barium iridium vanadium oxide (BaIrV2O8) [P-3] was studied in DFT-r2SCAN, where its absolute local spin moment on Ir including SOC equals 0.03 Bohr magnetons.
Within DFT-r2SCAN, Sc3MnCo2 [P4/mmm] is found to have a DOS at EF of 0.42 per eV per atom.
plutonium rhodium iridium germanide (PuRhIrGe2) [I-4m2] was studied in DFT-r2SCAN, where its Rh-site Vzz equals -1.99 ×10²¹ V/m², its ηQ(Rh) equals 0.17, its Ir-site Vzz equals -3.45 ×10²¹ V/m², its ηQ(Ir) equals 0.06, its magnitude of e²qQ/h at the Ir site equals 68.1 MHz and its frequency of the uppermost Ir NQR line equals 34.1 MHz.
Within r2SCAN with HSE06 band edges, C on N's site in La5O2NS4 [C2/m] (in the growth that favours it most) (remark: further charges may be stable) is found to have a ΔEf(q = +3) with the Fermi energy at the VBM of -2.31 eV.
Within DFT-HSE06, Ca on La's site next to F on O's site in rhombohedral LaAlO3 [R-3c] (remark: shallow levels aren't counted) is found to have a highest stable q of 1 e and a lowest stable charge state q_min of 0 e.
FeSi-type RuGe was studied in DFT-r2SCAN, where its 1D u_rms(Ru) at 0 K equals 0.032 Å and its 1D u_rms(Ge) at 0 K equals 0.037 Å.
Within r2SCAN+rVV10, the 197Au Mössbauer spectrum of rubidium cadmium gold selenide (RbCdAuSe2) [Cmme] is found to have a QS(Au) of -5.21 mm/s, an Au-site Vzz of -47.6 ×10²¹ V/m² and a ηQ(Au) of 0.45.
uranium nickel silicide (UNiSi) [Pnma] was studied in DFT-r2SCAN, where its Ni-site Vzz equals 2.04 ×10²¹ V/m², its ηQ(Ni) equals 0.37, its magnitude of e²qQ/h at the Ni site equals 7.99 MHz, its frequency of the uppermost Ni NQR line equals 4.08 MHz, its Si-site Vzz equals 1.08 ×10²¹ V/m² and its ηQ(Si) equals 0.46.
Within DFT-r2SCAN, the Fe-Ru-Al compound FeRuAl2 [I4/mmm] is found to have a largest on-site spin moment (sphere-integrated) of 2.42 Bohr magnetons.
Within DFT-r2SCAN, magnesium zirconium tungsten oxide (MgZrWO6) [P42nm] (at a temperature of 300 K) is found to have a phonon thermal conductivity along the a axis of 3.1 W/(m·K), a lattice thermal conductivity along the b axis of 3.1 W/(m·K) and a κL,c of 2.5 W/(m·K).
Within r2SCAN+U, barium cobalt osmium oxide (BaCoOsO6) [P312] is found to have an rms displacement of O along c at 298 K of 0.105 Å and a square root of the mean-square displacement (MSD) of O along an axis normal to c at 298 K of 0.094 Å.
Within r2SCAN + spin-orbit coupling, the Sc-Mn-Ni compound Sc3MnNi8 [R3m] is found to have a magnetocrystalline anisotropy constant of -0.023 MJ/m³ and a magneto-crystalline anisotropy energy E_MCA of -0.023 meV per magnetic atom.